DFT results

With harmonic transition-state theory on optB88-vdW//rev-vdW-DF2, we obtain for the reaction Rh(EtCp)(chd)* → Rh(cyclo[C(CHCH3)CHCHCHCH])(chd)* + H* on Rh(211) precovered with 1.1 (EtCp) per nm² (1.78 nm² cell, chd: 1,3-cyclohexadiene) (remark: the same calculation in rev-vdW-DF2 missed its lab check on clean surfaces' barriers; an adsorbate's ring lies on the surface, and has nearly left its metal; DFT didn't follow the whole path; may be too fast, as any rise to the separated fragments isn't counted) a log10 of the forward rate constant in s⁻¹ at 200 °C of 7.5, a log10 of the forward rate constant in s⁻¹ at 300 °C of 8.5 and a log10 of the forward rate constant in s⁻¹ at 400 °C of 9.3.
Calculations on the reaction IrO(CH2CHCH2)* → IrO* + CH2CHCH2* on Ir(100) with harmonic transition-state theory on optB88-vdW//rev-vdW-DF2 (remark: the same calculation in rev-vdW-DF2 missed its lab check on barriers; DFT didn't follow the whole path) yield a log10 of the forward rate constant in s⁻¹ at 200 °C of 2.4, a log10 of the forward rate constant in s⁻¹ at 300 °C of 4.1, a log10 of the forward rate constant in s⁻¹ at 400 °C of 5.3 and a log₁₀(k_−1/s⁻¹), reverse step, per site with θ = 1 for each reacting adsorbate, T = 300 °C of -4.5.
Calculations on the decomposition of surface-bound HCOOH to surface-bound COOH and H on Mo(110) with 6.2 coadsorbed O atoms per nm² (surface cell area 1.12 nm²) with harmonic transition-state theory on rev-vdW-DF2 (remark: this method missed its lab check on clean surfaces' barriers; the barrier may be too high, as the path starts above the reactants' lowest state; the layer rearranges into a higher form than its reference, and a lower one may exist) yield a log10 of the forward rate constant in s⁻¹ at 200 °C of 9.6, a log10 of the forward rate constant in s⁻¹ at 300 °C of 10.3 and a log10 of the forward rate constant in s⁻¹ at 400 °C of 10.8.
Calculations on the reaction Ru(C6H6)(chd)* + O* → Ru(chd)* + cyclo[CH(O)CHCHCHCHCH]* on Ru(10-15) (chd: 1,3-cyclohexadiene) with harmonic transition-state theory on RPBE//rev-vdW-DF2 (remark: an adsorbate's ring lies on the surface, and has nearly left its metal; an earlier saddle may be higher) yield a log10 of the forward rate constant in site⁻¹ s⁻¹ at 200 °C and unit coverages of -9.9, a log10 of the forward rate constant in site⁻¹ s⁻¹ at 300 °C and unit coverages of -5.8 and a log10 of the forward rate constant in site⁻¹ s⁻¹ at 400 °C and unit coverages of -3.0.